Simulation summary

According to transition-state theory on RPBE//r²SCAN+rVV10, the reaction O-SiH2(NEt2)* + NH3 → O-SiH(NH2)(NEt2)* + H2 (co-reactant's ligand exchange; following O-H* + SiH2(NEt2)2 → O-SiH2(NEt2)* + HNEt2; the grafted Si is bonded to one O of the surface) on (101)-oriented alpha-cristobalite SiO₂ with a silanol number of 4.9 OH/nm2 (all single silanols) (lateral cell size 1.63 nm²) (remark: r2SCAN+rVV10 missed its lab check on barriers; a higher saddle may lie on the way) has a log10 of the first-order rate constant in s⁻¹ for barrier crossing from the adsorbed state at 300 °C of -0.9 and a log10 of the first-order rate constant in s⁻¹ for barrier crossing from the adsorbed state at 400 °C of 0.9.